| formula | space group | case | theory | d_min(C-Cu) [Å] |
|---|---|---|---|---|
| cubic copper | #225 | substitutional-interstitial Ru-C pair (Ru on the Cu site), 108-site supercell, pair separation 3.10 Å, 3 common host neighbors, C coordinated by 6 Cu | r²SCAN | 1.90 |